{"formula": "bcc elemental tantalum", "case": "molybdenum–vacancy pair (Mo_Ta–Vac_Ta), in the lowest form on its migration path", "xc": "GGA-PBEsol", "remark": "this method missed its lab check", "lowest principal value of the elastic dipole (positive if it expands the crystal) [eV]": -14.0, "middle principal value of the elastic dipole (positive if it expands the crystal) [eV]": -13.1, "highest principal value of the elastic dipole (positive if it expands the crystal) [eV]": -13.1}
{"formula": "θ-aluminum(III) oxide", "case": "fluorine substitutional on oxygen (F_O), in its lowest form at each charge", "xc": "HSE", "remark": "not checked against measurements", "lowest principal value of the elastic dipole (positive if it expands the crystal) (charge +1, Fermi level at the valence band top) [eV]": 0.1, "middle principal value of the elastic dipole (positive if it expands the crystal) (charge +1, Fermi level at the valence band top) [eV]": 2.9, "highest principal value of the elastic dipole (positive if it expands the crystal) (charge +1, Fermi level at the valence band top) [eV]": 3.4}
{"formula": "rutile SnO2", "sg": "P42/mnm", "case": "Si on Sn's site, in its lowest form at each charge", "xc": "HSE", "remark": "not checked against measurements", "lowest principal value of the elastic dipole (positive if it expands the crystal) (charge 0) [eV]": -24.3, "middle principal value of the elastic dipole (positive if it expands the crystal) (charge 0) [eV]": -17.5, "highest principal value of the elastic dipole (positive if it expands the crystal) (charge 0) [eV]": -15.7}
{"formula": "bixbyite In2O3", "sg": "Ia-3", "case": "Zn on In's site, in its lowest form at each charge", "xc": "HSE", "remark": "not checked against measurements", "lowest principal value of the elastic dipole (positive if it expands the crystal) (charge -1, Fermi level at the valence band top) [eV]": -3.6, "middle principal value of the elastic dipole (positive if it expands the crystal) (charge -1, Fermi level at the valence band top) [eV]": -3.6, "highest principal value of the elastic dipole (positive if it expands the crystal) (charge -1, Fermi level at the valence band top) [eV]": -2.7}
{"formula": "4H-carborundum", "case": "nitrogen–vacancy defect pair (N_C–Vac_C), in its lowest form at each charge", "xc": "r²SCAN", "remark": "not checked against measurements", "lowest principal value of the elastic dipole (positive if it expands the crystal) (charge 0) [eV]": -23.8, "middle principal value of the elastic dipole (positive if it expands the crystal) (charge 0) [eV]": -2.9, "highest principal value of the elastic dipole (positive if it expands the crystal) (charge 0) [eV]": 15.7}
{"formula": "beta-gallium sesquioxide", "sg": "#12", "case": "copper substitutional on gallium (Cu_Ga), in its lowest form at each charge", "xc": "r²SCAN", "remark": "the supercell may bias an open shell's anisotropy; not checked against measurements", "lowest principal value of the elastic dipole (positive if it expands the crystal) (charge 0) [eV]": -1.1, "middle principal value of the elastic dipole (positive if it expands the crystal) (charge 0) [eV]": -0.9, "highest principal value of the elastic dipole (positive if it expands the crystal) (charge 0) [eV]": -0.5}
{"formula": "monoclinic hafnium(IV) oxide", "case": "tungsten–hydrogen defect pair (W_Hf–Hᵢ), in its lowest form at each charge", "xc": "r²SCAN", "remark": "the supercell may bias an open shell's anisotropy; not checked against measurements", "lowest principal value of the elastic dipole (positive if it expands the crystal) (charge -1, Fermi level at the valence band top) [eV]": 0.6, "middle principal value of the elastic dipole (positive if it expands the crystal) (charge -1, Fermi level at the valence band top) [eV]": 2.5, "highest principal value of the elastic dipole (positive if it expands the crystal) (charge -1, Fermi level at the valence band top) [eV]": 8.5}
{"formula": "α-quartz silicon(IV) oxide", "sg": "#154", "case": "copper at an interstitial site (Cuᵢ), in its lowest form at each charge", "xc": "DD-r2SCAN", "remark": "not checked against measurements", "lowest principal value of the elastic dipole (positive if it expands the crystal) (charge +1, Fermi level at the valence band top) [eV]": 0.5, "middle principal value of the elastic dipole (positive if it expands the crystal) (charge +1, Fermi level at the valence band top) [eV]": 0.9, "highest principal value of the elastic dipole (positive if it expands the crystal) (charge +1, Fermi level at the valence band top) [eV]": 4.3}
{"formula": "beta-trisilicon tetranitride", "sg": "#176", "case": "iron at an interstitial site (Feᵢ), in the lowest form on its migration path", "xc": "HSE", "remark": "the supercell may bias an open shell's anisotropy; not checked against measurements", "lowest principal value of the elastic dipole (positive if it expands the crystal) (charge 0) [eV]": -0.3, "middle principal value of the elastic dipole (positive if it expands the crystal) (charge 0) [eV]": -0.3, "highest principal value of the elastic dipole (positive if it expands the crystal) (charge 0) [eV]": 7.5}
{"formula": "C54-titanium disilicide", "case": "indium substitutional on silicon (In_Si)", "xc": "GGA-PBEsol", "remark": "not checked against measurements", "lowest principal value of the elastic dipole (positive if it expands the crystal) [eV]": 8.3, "middle principal value of the elastic dipole (positive if it expands the crystal) [eV]": 10.4, "highest principal value of the elastic dipole (positive if it expands the crystal) [eV]": 11.7}
{"formula": "ZB gallium monoarsenide", "case": "gallium vacancy defect (Vac_Ga), in its lowest form at each charge", "xc": "HSE", "lowest principal value of the elastic dipole (positive if it expands the crystal) (charge -2, Fermi level at the valence band top) [eV]": -9.7, "middle principal value of the elastic dipole (positive if it expands the crystal) (charge -2, Fermi level at the valence band top) [eV]": -4.0, "highest principal value of the elastic dipole (positive if it expands the crystal) (charge -2, Fermi level at the valence band top) [eV]": -4.0}
{"formula": "cubic yttrium sesquioxide", "case": "yttrium vacancy defect (Vac_Y), in its lowest form at each charge", "xc": "DD-r2SCAN", "remark": "not checked against measurements", "lowest principal value of the elastic dipole (positive if it expands the crystal) (charge -3, Fermi level at the valence band top) [eV]": 9.6, "middle principal value of the elastic dipole (positive if it expands the crystal) (charge -3, Fermi level at the valence band top) [eV]": 9.6, "highest principal value of the elastic dipole (positive if it expands the crystal) (charge -3, Fermi level at the valence band top) [eV]": 21.3}
{"formula": "InGaZnO4", "sg": "P2/m", "case": "Si on Ga's site, with its cations ordered, in its lowest form at each charge", "xc": "HSE", "remark": "not checked against measurements", "lowest principal value of the elastic dipole (positive if it expands the crystal) (charge +1, Fermi level at the valence band top) [eV]": -7.9, "middle principal value of the elastic dipole (positive if it expands the crystal) (charge +1, Fermi level at the valence band top) [eV]": -4.0, "highest principal value of the elastic dipole (positive if it expands the crystal) (charge +1, Fermi level at the valence band top) [eV]": 3.9}
{"formula": "aluminium (Al)", "sg": "#225", "case": "niobium–vacancy pair (Nb_Al–Vac_Al), in the lowest form on its migration path", "xc": "GGA-PBEsol", "remark": "this method missed its lab check", "lowest principal value of the elastic dipole (positive if it expands the crystal) [eV]": -4.0, "middle principal value of the elastic dipole (positive if it expands the crystal) [eV]": -2.4, "highest principal value of the elastic dipole (positive if it expands the crystal) [eV]": -2.4}
{"formula": "copper (Cu)", "sg": "#225", "case": "chromium–vacancy pair (Cr_Cu–Vac_Cu), in the lowest form on its migration path", "xc": "r²SCAN", "remark": "a rival form or path lies close; the same calculation in PBEsol missed its lab check", "lowest principal value of the elastic dipole (positive if it expands the crystal) [eV]": -1.4, "middle principal value of the elastic dipole (positive if it expands the crystal) [eV]": 0.4, "highest principal value of the elastic dipole (positive if it expands the crystal) [eV]": 1.2}
{"formula": "sinoite (disilicon dinitride oxide)", "case": "lanthanum at an interstitial site (Laᵢ), in the lowest form on its migration path", "xc": "r²SCAN", "remark": "not checked against measurements", "lowest principal value of the elastic dipole (positive if it expands the crystal) (charge +3, Fermi level at the valence band top) [eV]": -0.7, "middle principal value of the elastic dipole (positive if it expands the crystal) (charge +3, Fermi level at the valence band top) [eV]": 2.4, "highest principal value of the elastic dipole (positive if it expands the crystal) (charge +3, Fermi level at the valence band top) [eV]": 12.1}
{"formula": "wurtzite GaN", "sg": "P63mc", "case": "interstitial Na, in the lowest form on its migration path", "xc": "GGA-PBEsol", "remark": "not checked against measurements", "lowest principal value of the elastic dipole (positive if it expands the crystal) (charge +1, Fermi level at the valence band top) [eV]": 8.2, "middle principal value of the elastic dipole (positive if it expands the crystal) (charge +1, Fermi level at the valence band top) [eV]": 15.4, "highest principal value of the elastic dipole (positive if it expands the crystal) (charge +1, Fermi level at the valence band top) [eV]": 15.4}
{"formula": "C16 copper dialuminide", "case": "phosphorus substitutional on copper (P_Cu)", "xc": "RPBE", "remark": "not checked against measurements", "lowest principal value of the elastic dipole (positive if it expands the crystal) [eV]": 0.3, "middle principal value of the elastic dipole (positive if it expands the crystal) [eV]": 0.3, "highest principal value of the elastic dipole (positive if it expands the crystal) [eV]": 5.3}
{"formula": "hexagonal lanthanum sesquioxide", "sg": "#164", "case": "nitrogen–vacancy defect pair (N_O–Vac_O), in the lowest form on its migration path", "xc": "GGA-PBEsol", "remark": "a rival form or path lies close; not checked against measurements", "lowest principal value of the elastic dipole (positive if it expands the crystal) (charge -1, Fermi level at the valence band top) [eV]": 5.2, "middle principal value of the elastic dipole (positive if it expands the crystal) (charge -1, Fermi level at the valence band top) [eV]": 8.7, "highest principal value of the elastic dipole (positive if it expands the crystal) (charge -1, Fermi level at the valence band top) [eV]": 9.1}
{"formula": "HfZrO4", "sg": "Pc", "case": "vacancy of O next to interstitial H, an ordered alloy, in its lowest form at each charge", "xc": "r²SCAN", "remark": "the supercell may bias an open shell's anisotropy; not checked against measurements", "lowest principal value of the elastic dipole (positive if it expands the crystal) (charge -2, Fermi level at the valence band top) [eV]": -4.4, "middle principal value of the elastic dipole (positive if it expands the crystal) (charge -2, Fermi level at the valence band top) [eV]": 2.0, "highest principal value of the elastic dipole (positive if it expands the crystal) (charge -2, Fermi level at the valence band top) [eV]": 11.4}
{"formula": "MgO", "sg": "Fm-3m", "case": "Pd on Mg's site, in its lowest form at each charge", "xc": "HSE", "remark": "the supercell may bias an open shell's anisotropy; not checked against measurements", "lowest principal value of the elastic dipole (positive if it expands the crystal) (charge +1, Fermi level at the valence band top) [eV]": 1.6, "middle principal value of the elastic dipole (positive if it expands the crystal) (charge +1, Fermi level at the valence band top) [eV]": 1.6, "highest principal value of the elastic dipole (positive if it expands the crystal) (charge +1, Fermi level at the valence band top) [eV]": 7.4}
{"formula": "wurtzite aluminium nitride", "case": "palladium at an interstitial site (Pdᵢ), in the lowest form on its migration path", "xc": "GGA-PBEsol", "remark": "not checked against measurements", "lowest principal value of the elastic dipole (positive if it expands the crystal) (charge 0) [eV]": 18.9, "middle principal value of the elastic dipole (positive if it expands the crystal) (charge 0) [eV]": 19.7, "highest principal value of the elastic dipole (positive if it expands the crystal) (charge 0) [eV]": 24.6}
{"formula": "hexagonal close-packed elemental ruthenium", "case": "platinum at a substitutional site (Pt_Ru)", "xc": "GGA-PBEsol", "remark": "this method missed its lab check", "lowest principal value of the elastic dipole (positive if it expands the crystal) [eV]": 3.0, "middle principal value of the elastic dipole (positive if it expands the crystal) [eV]": 3.0, "highest principal value of the elastic dipole (positive if it expands the crystal) [eV]": 3.9}
{"formula": "wurtzite zinc monoxide", "case": "bismuth substitutional on zinc (Bi_Zn), in its lowest form at each charge", "xc": "HSEsol", "remark": "not checked against measurements", "lowest principal value of the elastic dipole (positive if it expands the crystal) (charge +3, Fermi level at the valence band top) [eV]": 17.0, "middle principal value of the elastic dipole (positive if it expands the crystal) (charge +3, Fermi level at the valence band top) [eV]": 24.4, "highest principal value of the elastic dipole (positive if it expands the crystal) (charge +3, Fermi level at the valence band top) [eV]": 24.4}